{"compound": "Na2TiMn3O8", "space_group": "Cc, no. 9", "method": "PBE+U", "highest spin moment of any atom [Bohr magnetons]": 3.930}
{"compound": "MnFe2Ta2O8", "space_group": "C2/c", "method": "PBE+U", "highest spin moment of any atom [Bohr magnetons]": 4.630}
{"compound": "Ir5Rh5Ni2B3", "space_group": "Pmma", "method": "PBE", "highest spin moment of any atom [Bohr magnetons]": 0.000}
{"compound": "AgNiFeF6", "space_group": "P4_2nm, no. 102", "method": "r2SCAN", "highest spin moment of any atom [Bohr magnetons]": 4.230}